Simulation summary

1. cubic C1 Zn2 Zr4 in Fd-3m: r²SCAN first-neighbor distance r(Zr–C) 2.33 Å, first-neighbor distance r(Zr–Zn) 2.75 Å
2. monoclinic Na2 Pa1 Pu1 Te4 in P2/m: r2SCAN+rVV10 first-neighbor distance r(Pa–Te) 3.12 Å, first-neighbor distance r(Pu–Te) 3.17 Å, first-neighbor distance r(Na–Te) 3.19 Å
3. orthorhombic Cu1 K1 S1 Se2 Th1 in Cmcm: r2SCAN+rVV10 first-neighbor distance r(Cu–S) 2.44 Å, first-neighbor distance r(Cu–Se) 2.44 Å, first-neighbor distance r(Th–S) 2.78 Å, first-neighbor distance r(K–S) 3.23 Å
4. tetragonal Ba1 Ca1 Si1 in P4/nmm: r²SCAN first-neighbor distance r(Ca–Si) 3.06 Å, first-neighbor distance r(Ba–Si) 3.32 Å
5. magnetoplumbite-type LaFe12O19: r2SCAN+U first-neighbor distance r(Fe–O) 1.86 Å, first-neighbor distance r(La–O) 2.68 Å
6. NbNi6Ga in P4/mmm: r²SCAN first-neighbor distance r(Ni–Ga) 2.51 Å, shortest Ni–Ni bond length 2.51 Å, first-neighbor distance r(Nb–Ni) 2.55 Å
7. rhombohedral Ag1 Au8 Zn6 in R-3: r²SCAN first-neighbor distance r(Au–Zn) 2.59 Å, first-neighbor distance r(Ag–Zn) 2.80 Å
8. tetragonal Cd1 F8 Li2 Np1 in I-4: r²SCAN first-neighbor distance r(Li–F) 1.90 Å, first-neighbor distance r(Np–F) 2.26 Å, first-neighbor distance r(Cd–F) 2.32 Å